Compound, Space group, Case, Method, Remark, "Initial-state Be 1s core-level shift (CLS) in binding energy vs. pristine bulk, mean over 3 atoms 2.1 Å from the defect centre [eV]", "Be 1s XPS binding energy shift from the pristine host (initial-state approximation, one atom 2.3 Å away from the defect center) [eV]"
wurtzite BeO, P63mc, "vacancy of O, charge +2", DFT (r2SCAN), "such values missed their lab check, which had only other elements", 1.57, 1.51